Calculations on ZrCoNiSi2 (I-4m2, tetragonal) (under uniaxial strain of +1% in the [001] direction) with r²SCAN yield a softest optical mode frequency at q = 0 (negative if unstable) of 163.4 cm^-1.
With DFT-LDA, we obtain for lead selenide (P3m1, trigonal) a softest optical mode frequency at q = 0 (negative if unstable) of 85.37 cm^-1.